Computed values

crystal & case & method & remark & result \\
\hline
Ge(100)-(2×1), with one OH and one H on each dimer, and every OH on the same side of the row & etch step (*Ge)2(*GeH)Ge(OH) + HF(g) → (*Ge)2(*GeH)GeF + H2O(g) (HF replacing OH), at the Ge that starts bonded to O at 1.80, Ge at 2.44, Ge at 2.45 and Ge at 2.52 Å, whose 1.80 Å bond breaks, 1.28 nm² cell & r2SCAN+rVV10 & not checked against measurements & energy change on adsorption of the intact reactant (negative if bound) -0.82 eV; energy of reaction for infinitely separated reactants and products -0.27 eV; relative energy of the adsorbed product state (separated reactants = 0) -0.87 eV; E$_{des}$ of the gaseous product 0.60 eV \\
β-Si$_3$N$_4$(0001) surface with 6.0 NH$_2$ groups and 6.0 NH groups per nm² & etch step (*N)2SiF2 + CHF3(g) → (*N)SiF3 + *N(CHF2) (CHF3 breaking the Si-N back bond; once the site has reacted with 1 HF; the site also has a dative bond to *NH2), lateral cell size: 1.50 nm² & r2SCAN+rVV10 & not checked against measurements & energy change on adsorption of the intact reactant (negative if bound) -0.50 eV; relative energy of the product (separated reactants = 0) 0.01 eV \\
fluorinated α-Al2O3(0001), with 10.2 F per nm² & ligand transfer F* + AlCl(CH3)2 → Cl* + AlF(CH3)2, which hands Cl to a top Al atom (originally bonded to 2 O and 2 F; already with 1 Cl in place of as many F), 1.37 nm² cell & rev-vdW-DF2//r2SCAN+rVV10 & not checked against measurements; the starting surface has a lower form & energy of adsorption before the reaction step (negative if bound) -1.53 eV; reaction energy at infinite separation of both reactants and products 1.00 eV \\
α-cristobalite SiO2(101) with 4.9 single silanols per nm² & reaction O-H* + Mn(iPr-amd)2 → O-Mn(iPr-amd)* + HiPr-amd (first ligand exchange; iPr-amd = N,N'-diisopropylacetamidinato), 1.63 nm² cell & RPBE//r2SCAN+rVV10 & not checked against measurements & energy of adsorption before reaction, with negative values for bound states 0.63 eV \\
hydroxylated In$_2$O$_3$(111) surface of the bixbyite phase, with 3.4 bridging OH per nm² & reaction O-H* + SiH2Cl2 → O-SiH2Cl* + HCl (first ligand exchange), computational cell spanning 1.78 nm^2 & r2SCAN+rVV10 & not checked against measurements; includes a rearrangement of the surface & energy change on reactant adsorption (adsorbed minus separated) -1.68 eV \\
otherwise hydrogen-covered, 2×1-reconstructed (001) surface of silicon & reaction Sb(CH3)3(g) → Sb(CH3)2* + CH3* (dissociative adsorption) at the two atoms of one dimer (bare Si and bare Si), computational cell spanning 2.36 nm^2 & rev-vdW-DF2//r2SCAN+rVV10 & not checked against measurements & energy change on reactant adsorption (adsorbed minus separated) -1.36 eV; final-state energy referenced to the separated reactants -2.86 eV \\
hydrogen-terminated 4H-SiC(000$\bar{1}$) with one C-H bond per top-layer C atom & etch step H(g) → H (on the site's own C), with the surface's Si-C (the named bond) parted, which frees CH4 (the first reaction of H• near the C-Si back bond of (*Si)CH3; once the site has reacted with 2 H2), lateral cell size: 0.98 nm² & r2SCAN+rVV10 & not checked against measurements; on the hexagonally stacked one of this polytype's two terraces & energy change on adsorption of the intact reactant (negative if bound) -0.09 eV; relative energy of the product (separated reactants = 0) -2.78 eV \\
diamond(100)-(2×1), with one F on each dimer atom & etch step (*C)2(*CF)CF + H(g) → (*C)(*CF)CHF + *C• (H• breaking the C-C back bond), 1.01 nm² cell & rev-vdW-DF2//r2SCAN+rVV10 & not checked against measurements & energy of adsorption before the reaction step (negative if bound) -0.04 eV; energy of reaction, separated reactants to product 1.30 eV \\
anatase TiO$_2$(101) without adsorbates & reaction H2O → OH* + H* (dissociative adsorption), computational cell spanning 1.16 nm^2 & r2SCAN+rVV10 & not checked against measurements & energy change on reactant adsorption (adsorbed minus separated) -1.05 eV; final-state energy referenced to the separated reactants -0.66 eV; reaction energy from infinitely separated reactants to the product, best site found -0.72 eV \\
hydroxylated Y$_2$O$_3$(111) surface of the bixbyite phase, with 3.1 bridging OH per nm² & reaction OH* + N2H4 → NHNH2* + H2O (surface group's replacement), computational cell spanning 1.94 nm^2 & r2SCAN+rVV10 & not checked against measurements & energy change on reactant adsorption (adsorbed minus separated) -1.29 eV; energy of reaction ΔE$_r$ (reactants and products both separated) 0.35 eV; reaction energy ΔE at the best site sampled, with reactants and products at infinite separation 0.23 eV; relative energy of the adsorbed product state before desorption (separated reactants = 0) -0.48 eV; energy required to desorb the gaseous product 0.83 eV \\
AlN(10$\bar{1}$0) with Al-NH$_2$ and N-H surface groups, one on each top Al and N atom & reaction N-H* + AlHMe2 → N-AlMe2* + H2 (first ligand exchange), 0.93 nm² simulation cell & r2SCAN+rVV10 & not checked against measurements & energy of adsorption before reaction, with negative values for bound states -1.73 eV; E$_{rxn}$ (separated products vs. separated reactants) -2.08 eV; overall reaction energy at the best site found, separated reactants to separated products -2.38 eV; energy change from separated reactants to products still adsorbed on the surface -0.97 eV \\
(2×1)-O/W(110) with 1/2 ML of O at 3-fold sites & reaction ZnEt2 → ZnEt* + Et* (dissociative adsorption), 1.13 nm² simulation cell & rev-vdW-DF2//r2SCAN+rVV10 & not checked against measurements & energy of adsorption before reaction, with negative values for bound states -0.98 eV; product energy referenced to the separated reactants -1.79 eV \\
clean InP(001)-2×4 with mixed dimers & reaction NH3(g) → NH2* + H* (dissociative adsorption; NH2 goes to the In atom and H to the P atom) at the two atoms of one dimer (bare In and bare P), 2.77 nm² cell & r2SCAN+rVV10 & not checked against measurements & energy change on reactant adsorption (adsorbed minus separated) -0.87 eV; final-state energy referenced to the separated reactants -0.12 eV \\
a-Si$_2$N$_2$O (1.7 NH$_2$ nm⁻², 3.4 OH nm⁻², 3.4 NH nm⁻²) & etch step (*NH)2(*O)SiF + H2O(g) → (*NH)2SiF(OH) + *OH (H2O breaking the Si-O back bond), Si center with initial d(Si–F) = 1.59 Å, d(Si–O) = 1.64 Å and d(Si–N) = 1.69, 1.71 Å, breaking the 1.64 Å bond, cell area 1.18 nm² & rev-vdW-DF2//r2SCAN+rVV10 & not checked against measurements; one patch of a glass that a learned potential made; one site of one small amorphous model; the surface is metastable, as it has a lower form & energy change on adsorption of the intact reactant (negative if bound) -0.50 eV \\
MgF$_2$(110) surface & ligand transfer F* + B(CH3)3 → CH3* + BF(CH3)2, which hands CH3 to a top Mg atom (originally bonded to 5 F), in-plane supercell area: 1.58 nm2 & HSE06-D3(BJ)//r2SCAN+rVV10 & not checked against measurements & energy of adsorption before the reaction step (negative if bound) -0.80 eV; reaction energy with products still adsorbed, relative to the separated reactants 1.25 eV; net reaction energy including product desorption, relative to the separated reactants, for the lowest-energy surface form found 1.86 eV \\
α-AlF3(01-12) at its sixfold site & ligand transfer F* + Si(CH3)3(NMe2) → NMe2* + SiF(CH3)3, which hands NMe2 to a top Al atom (originally bonded to 6 F), 1.92 nm² cell & ωB97M-V//r2SCAN+rVV10 & not checked against measurements & energy of adsorption before the reaction step (negative if bound) -1.56 eV; reaction energy at infinite separation of both reactants and products 0.28 eV; reaction energy with products still adsorbed, relative to the separated reactants -1.36 eV; energy change on desorption of the gaseous product 1.64 eV; net reaction energy including product desorption, relative to the separated reactants, for the lowest-energy surface form found 0.08 eV \\